Computed values

* Sc6Te4S (space group C2/m): r2SCAN+SOC (remark: doubtful: the cell and its end members may not have kept one structure) energy of mixing ΔE_mix (reference states: Sc₆S₅ and Sc₆Te₅, both in space group C2/m) -5.714 meV per atom